We ran SG4 on a K substitutional on Ti (15-fold site) in hexagonal Ti₅Sn₃ intermetallic [P6₃/mcm] (on 1 of 20 sublattice sites) (remark: doubtful: it includes the strain energy of another functional's geometry) and found that its substitutional energy is 3.15 eV.

When Pt substituting for Si in SrSiO3 [Pm-3m] (1 in 8) is calculated with DFT-HSE06 (remark: doubtful: it includes the strain energy of another functional's geometry), the substitutional energy is 7.40 eV.

When tin substituting for magnesium (SnMg) (13-fold site) in Cu1 In1 Mg4 [C2/c] (1/16 substitution) is calculated with DFT-HSE06, the substitutional energy is 0.18 eV.

When magnesium substituting for tungsten (MgW) in epsilon-Fe2N-type W2C (1/18 substitution) is calculated with DFT-PBEsol, the substitutional energy is 0.31 eV.

We ran MACE-MPA-0 (machine-learned potential) on zinc substituting for cobalt (ZnCo) (site 1 of 2) in Co2 Si1 Y5 [Fmmm] (1/8 substitution) (remark: doubtful: it relaxed to a cell whose proportions differ from the given one's by over 8%) and found that its substitutional energy is -0.09 eV.

When sodium substituting for lithium (NaLi) in Li1 O8 [P-1] (1/4 substitution) is calculated with HSE06+D3(BJ) (remark: doubtful: the cells may differ in a second way, such as a distortion that only some of them made, so their differences needn't come from the stated change), the substitutional energy is 0.22 eV.

When gold substituting for platinum (AuPt) in Ca3 Ga4 Pt2 [C2/m] (1/6 substitution) is calculated with vdW-DF3-opt2 (remark: doubtful: it includes the strain energy of another functional's geometry), the substitutional energy is 0.55 eV.

When Sr substituting for La in La2NiAl4Ge2 [I4/mmm] (1 in 8) is calculated with optPBE-vdW (remark: doubtful: it includes the strain energy of another functional's geometry), the substitutional energy is 0.61 eV.

When Zn substituting for Ga (site 1 of 3) in GaAlAsSb [Cm] (1 in 9) is calculated with DFT-PBEsol (remark: doubtful), the substitutional energy is 0.39 eV.

We ran DFT-PBEsol on Zn substituting for Al in TaIrCoAl [R3m] (1 in 8) and found that its substitutional energy is 1.03 eV.

When silver substituting for magnesium (AgMg) (site 1 of 2) in Mg3 Mo1 N4 [Pmn21] (1/12 substitution) is calculated with DFT-HSE06 (remark: doubtful: it includes the strain energy of another functional's geometry), the substitutional energy is 5.03 eV.

When boron substituting for carbon (BC) in C1 Cr2 N3 W2 [P-6m2] (1/4 substitution) is calculated with DFT-r2SCAN, the substitutional energy is -0.22 eV.

When chlorine substituting for sulfur (ClS) (4-fold site) in La1 Ni1 S3 Sc1 [P21/m] (1/12 substitution) is calculated with PET-OMat-S (machine-learned potential), the substitutional energy is 0.39 eV.

When yttrium substituting for tin (YSn) in kesterite Cu2ZnSnSe4 [I-4] (1/4 substitution) is calculated with SOGGA, the substitutional energy is -2.26 eV.

When indium substituting for gallium (InGa) (12-fold site) in Ca3 Ga9 Zn2 [C2/m] (1/18 substitution) is calculated with DFT-HSE06 (remark: doubtful: it includes the strain energy of another functional's geometry), the substitutional energy is -0.03 eV.

We ran PET-OMat-S (machine-learned potential) on tellurium substituting for phosphorus (TeP) in Ba1 Ir8 P4 [P-1] (1/8 substitution) and found that its substitutional energy is 2.24 eV.

We ran PET-OMat-S (machine-learned potential) on Sn substituting for Si (site 1 of 2) in Hf2MoPtSi2 [Pmc21] (1 in 8) and found that its substitutional energy is 1.72 eV.

When lead substituting for tantalum (PbTa) (site 2 of 2) in 6R-TaSe2 [R3m] (1/8 substitution) is calculated with DFT-r2SCAN (remark: doubtful: it includes the strain energy of another functional's geometry), the substitutional energy is 3.70 eV.

When antimony substituting for silicon (SbSi) (site 3 of 3) in Au5 Ca4 Si3 [Cm] (1/9 substitution) is calculated with DFT-r2SCAN, the substitutional energy is -0.17 eV.

We ran DFT-r2SCAN on nitrogen substituting for oxygen (NO) in ordered Ga0.5Al0.5O [R-3m] (1/14 substitution) and found that its substitutional energy is 4.71 eV.

We ran MACE-MPA-0 (machine-learned potential) on zirconium substituting for tantalum (ZrTa) (next to 12 Co, 3 Ta and 1 Ti) in Co8 Nb1 Ta2 Ti1 [Cm] (1/6 substitution) and found that its substitutional energy is -0.14 eV.

When Ge substituting for Si in BaAg2SiSTe3 [Cm] (1 in 4) is calculated with r²SCAN+SOC (remark: doubtful: it includes the strain energy of another functional's geometry), the substitutional energy is 0.42 eV.

We ran SevenNet-l3i5+D3(BJ) (machine-learned potential) on zinc substituting for magnesium (ZnMg) (4-fold site) in Mg3 Nb6 O11 [P-3m1] (1/6 substitution) and found that its substitutional energy is 2.78 eV.

When cadmium substituting for platinum (CdPt) in cooperite (PtS) (1/16 substitution) is calculated with DFT-PBEsol, the substitutional energy is 0.20 eV.